DFT results

1. MgPd2In (Fm-3m): GGA-PBEsol density of states at the Fermi level 0.369 states/eV per atom, average electron speed at the Fermi level 9.810 10⁵ m/s
2. Si2GeC (P6_3mc), +3% equibiaxial strain in (0001): GFN1-xTB (tight binding) density of states at the Fermi level 0.046 states/eV per atom, strain energy 19.35 meV per atom, avg. in-plane stress (+ = tension) 5.919 GPa
3. rock-salt InN: DFT-LDA density of states at the Fermi level 0.024 states/eV per atom
4. VW (Cmmm): GGA-PBE density of states at the Fermi level 0.882 states/eV per atom, average electron speed at the Fermi level 5.042 10⁵ m/s
5. RuO2 (I4_1/amd): GGA-PBE density of states at the Fermi level 0.686 states/eV per atom
6. NiSi (Pmmn): GGA-PBEsol density of states at the Fermi level 0.272 states/eV per atom, average electron speed at the Fermi level 5.962 10⁵ m/s, total energy with respect to the Pnma structure 42.52 meV per atom
7. VN (Fm-3m): RPBE density of states at the Fermi level 0.949 states/eV per atom, average electron speed at the Fermi level 4.165 10⁵ m/s
8. rock-salt ZrN (Fm-3m): PW91 density of states at the Fermi level 0.338 states/eV per atom, average electron speed at the Fermi level 10.23 10⁵ m/s
9. NbZrCN (P4/mmm), -1.5% [100] uniaxial strain: DFT-LDA density of states at the Fermi level 0.347 states/eV per atom, average electron speed at the Fermi level 7.940 10⁵ m/s, strain energy 3.609 meV per atom, σ_uniaxial (tensile > 0) -6.808 GPa
10. ordered Sn0.25Si0.25Ge0.5 (P3m1): rVV10 density of states at the Fermi level 0.115 states/eV per atom
11. NbN (P63mc): DFT-LDA density of states at the Fermi level 0.293 states/eV per atom, average electron speed at the Fermi level 3.146 10⁵ m/s
12. CaZrC4 (P-1), +3.6% equibiaxial strain in (001): r²SCAN density of states at the Fermi level 0.265 states/eV per atom, strain energy 14.78 meV per atom, avg. in-plane stress (+ = tension) 4.940 GPa
13. TaZn2 (Fd-3m), +1% [111] uniaxial strain: GGA-PBEsol density of states at the Fermi level 0.370 states/eV per atom, strain energy 1.130 meV per atom, σ_uniaxial (tensile > 0) 2.505 GPa
14. Mo2CoCu (Pmm2), 8 GPa: revTPSS density of states at the Fermi level 0.861 states/eV per atom, average electron speed at the Fermi level 3.210 10⁵ m/s
15. HfFeSe (F-43m): rSCAN density of states at the Fermi level 0.027 states/eV per atom
16. InMo (Pm-3m): r²SCAN density of states at the Fermi level 0.895 states/eV per atom, average electron speed at the Fermi level 5.063 10⁵ m/s
17. tetragonal BaNi2As2, 16 GPa: GGA-PBEsol density of states at the Fermi level 0.518 states/eV per atom
18. YHfZr3AlN2 (P3m1), at 5 GPa: optB88-vdW density of states at the Fermi level 0.580 states/eV per atom
19. TiSnS2Se2 (P-6m2), 6 GPa: GGA-PBE density of states at the Fermi level 0.365 states/eV per atom
20. Ag5As (R32), -0.8% equibiaxial strain in (0001): GGA-PBEsol density of states at the Fermi level 0.301 states/eV per atom, strain energy 1.028 meV per atom, avg. in-plane stress (+ = tension) -1.205 GPa
21. WSO6, freestanding sheet: GGA-PBEsol density of states at the Fermi level 0.158 states/eV per atom
22. Y6AlC2Pb (P4/mmm), -1% biaxial strain in the (001) plane: GGA-PBE density of states at the Fermi level 0.302 states/eV per atom
23. Hf3NiSi4 (Pm), at 7.5 GPa: DFT-LDA density of states at the Fermi level 0.471 states/eV per atom
24. Ti6BSi2 (P-62m), +1.5% shear strain between [1-100] and [0001]: PW91 density of states at the Fermi level 0.609 states/eV per atom
25. TlPb (R-3m): GGA-PBE density of states at the Fermi level 0.480 states/eV per atom, average electron speed at the Fermi level 10.89 10⁵ m/s, Hill shear modulus 8.43 GPa, Hill Young's modulus EH 23.34 GPa, elastic tensor component C11 48.63 GPa, elastic tensor component C12 27.88 GPa
26. Al3NSb2 (P3m1), ε_biax = -3.6% in the (0001) plane, all other strains zero: PBEsol+D3(BJ) (remark: doubtful) density of states at the Fermi level 0.397 states/eV per atom
27. PtAsCu6 (Fm-3m), in the PdPtCu6 lattice: WC density of states at the Fermi level 0.378 states/eV per atom
28. CoTe (P6_3/mmc), +0.75% equibiaxial strain in (0001): GGA-PBE density of states at the Fermi level 0.871 states/eV per atom, strain energy 1.330 meV per atom, avg. in-plane stress (+ = tension) 1.565 GPa
29. Ni2CuSn (Fm-3m): optB88-vdW density of states at the Fermi level 0.570 states/eV per atom, average electron speed at the Fermi level 6.057 10⁵ m/s
30. AgVSe2 (R-3m): GGA-PBEsol (remark: not the ground state) density of states at the Fermi level 1.058 states/eV per atom, average electron speed at the Fermi level 1.538 10⁵ m/s, electron spin polarization in an energy window around EF 99.23 %, maximum spin magnetic moment on a single atom 1.755 Bohr magnetons
31. rock-salt TiN: GGA-PBE density of states at the Fermi level 0.399 states/eV per atom, average electron speed at the Fermi level 7.462 10⁵ m/s
32. ScAg4 (I4/m): GGA-PBEsol density of states at the Fermi level 0.358 states/eV per atom